Formula	Space group	Case	Theory	Result
KZnAs	P63/mmc, No. 194	-	r²SCAN	Fröhlich energy-loss rate per hot electron 0.373 eV/ps; hot-electron polar optical phonon emission time 40.1 fs; hot-electron effective mass 0.115 m₀; Pekar factor 1/ε∞ − 1/ε_0 for hot-carrier cooling 0.0397
KBa4Zn2Al3Sb	P-6m2, No. 187	-	phonons alone in r2SCAN, at 300 K	300 K mean free path of conduction electrons 18.3 nm
NbBeSi	P-6m2, No. 187	-	linear response in PBEsol	electron-phonon coupling constant 0.40
Pd3Tl7	P63mc, No. 186	-	a learned potential, at 300 K with vibrations, on a structure that the potential relaxed and DFT didn't	vibrationally corrected equilibrium volume at room temperature (machine learning interatomic potential) 22.55 Å3/atom
BaZnInPb2	I4mm, No. 107	-	r²SCAN	r2SCAN plasma frequency 5.52 eV; ρ(300 K) for 8 nm × 8 nm wire from r2SCAN 27.4 μΩ-cm; ρph(77 K) from Ziman's formula with r2SCAN 3.72 μΩ-cm; r2SCAN phonon-limited TCR at room temperature 0.34 % per K; electron transport lifetime τtr at room temperature (Drude model, r2SCAN) 9.8 fs; electrical resistivity anisotropy ratio (max/min) 7.99
CsTi2O3F3	F-43m	-	HSE06	magnetic moment 0.0 μB per atom
Cs2K4HgS3	R3m, No. 160	gap: HSE06, wavelength: 589, thickness: 500	r2SCAN+rVV10 with independent particles and HSE06's gap	IPA optical dielectric constant 3.72
PbAs2O6	P-31m, No. 162	-	r²SCAN	volume 13 Å3/atom
barium selenite	P21/m, No. 11	-	r2SCAN+rVV10	ρ 5.14 g/cc; energy above the lowest-energy combination of other phases -141 meV per atom; energy of cohesion 4.82 eV/atom
BaPd2P4	I4/mmm, No. 139	-	PBEsol, at 300 K with vibrations	V(300 K) from PBEsol including phonons 19.67 Å3/atom
LiNb2Se4	P-3m1	-	isotropic Eliashberg theory in r2SCAN	isotropic Eliashberg Tc 8.5 K
LiPtSb	P63mc	-	r2SCAN, for the best-conducting or the mean polarisation	lowest plasmon energy for the electric field along the most conductive direction or averaged over directions 15.70 eV